Simulation summary

r²SCAN gives a C-for-As substitution next to a C-for-As substitution in cubic BAs (space group F-43m) a transition level above valence band (0/-2) of 0.19 eV.
DD-RSH-CAM predicts that Li on Mg's site in Mg2SiO4 (space group P-3m1) (site 3f at 0.5 0 0.5) (remark: further charges may be stable) has a transition level above valence band (0/-1) of 2.76 eV and a transition level below conduction band (0/-1) of 6.35 eV.
DD-RSH-CAM gives a missing S atom in Zn3BeS4 (space group I-42m) (remark: further charges may be stable) a transition level above valence band (+2/0) of 1.93 eV, a transition level below conduction band (+2/0) of 2.75 eV, a transition level above valence band (0/-2) of 4.03 eV and a transition level below conduction band (0/-2) of 0.65 eV.
r2SCAN+rVV10 with HSE06 band edges predicts that a Mg-for-Bi substitution in Bi2Se3 (space group C2/m) (Wyckoff position 4i (0.23, 0, 0.7)) has a transition level above valence band (+1/-1) of 0.56 eV and a transition level below conduction band (+1/-1) of 0.28 eV.
DD-RSH-CAM predicts that a H interstitial defect in PbTi2O6 (space group C2/m) has a transition level above valence band (+1/0) of 2.83 eV and a transition level below conduction band (+1/0) of 0.00 eV.
r2SCAN with HSE06 band edges gives a missing O atom in delafossite CuRhO2 (space group R-3m) (remark: further charges may be stable) a transition level above valence band (0/-1) of 1.89 eV and a transition level below conduction band (0/-1) of 0.36 eV.
HSE predicts that a H interstitial defect in CaTe2 (space group Pa-3) (remark: further charges may be stable) has a transition level above valence band (+1/-1) of 1.21 eV and a transition level below conduction band (+1/-1) of 1.38 eV.
r²SCAN predicts that Sr on Hf's site next to Ti on Hf's site in HfO2 (space group Pca21) (remark: the host may rearrange around Sr_Hf–Ti_Hf(+2); the host may rearrange around Sr_Hf–Ti_Hf(+1)) has a transition level above valence band (+2/+1) of -0.17 eV.